Calculated properties

Within transition-state theory on rev-vdW-DF2//r2SCAN+rVV10 (no better than guessing on published processes), the initial uptake of tricarbonyl(cycloheptatriene)molybdenum with no inhibitor on bare Mo(110) versus AlN(0001), with NH2 on three in four of the top Al atoms and NH3 on the rest (precursor at 10 Pa) (remark: this method missed its lab check on sticking probabilities; first steps on ideal surfaces, not a film's selectivity; this approach missed its lab check on selectivity; uptake on Mo(110) may be too high) is found to have a log10 of the uptake rate on Mo(110) over that on AlN (150 °C) of 20.1, a log10 of the uptake rate on Mo(110) over that on AlN (250 °C) of 17.2 and a log10 of the uptake rate on Mo(110) over that on AlN (350 °C) of 15.2.